Simulation summary

With LAK on r²SCAN geometries, we obtain for a Zn atom (with a share of the trapped electrons; neighbours O at 1.96, 2.21 and 2.31 Å; nearest metal Zn at 2.53 Å; 1.57 Å from the defect) at an O vacancy holding one H (charge -1; as H on metal; the missing O was bonded to 2 Ga and 2 Zn; nearest metals Zn at 1.3 Å, Zn at 1.6 Å, Ga at 2.3 Å, In at 2.8 Å and Ga at 3.2 Å) in a-InGaZnO4 (cooling rate 3 K/ps) (remark: such values missed their lab check; a learned potential made the glass; it may ionize in a larger cell; metals trap two of the electrons, and in HSE06 such forms are almost never as stable as charge +1) a ⁶⁷Zn quadrupolar coupling constant C_Q of -30.5 MHz and a quadrupole asymmetry parameter η of 0.20.